Calculated properties

At the ωB97X-D3(BJ) level, gaseous InH2(PH3)⁻ (singlet, anion of: dihydrido(phosphine)indium) shows a vibrational zero-point energy of 0.943 eV, a harmonic wavenumber of the lowest-frequency vibration of 95 cm^-1 and a highest harmonic frequency of 2472 cm^-1. At the ωB97X-D3(BJ) level, gaseous AlMe3(NMe3)⁺ (doublet, cation of: trimethyl(trimethylamine)aluminium) shows a vibrational zero-point energy of 6.267 eV. According to ωB97X-D3(BJ), gaseous In(OEt)3 (name: triethoxoindium) has a vibrational zero-point energy of 5.745 eV. At the ωB97X-D3(BJ) level, gaseous CF3CF=CHF⁻ (doublet, anion of: (Z)-1,2,3,3,3-pentafluoropropene) (remark: the ion is twisted about the double bond; the ion is at best metastable) shows a vibrational zero-point energy of 1.033 eV.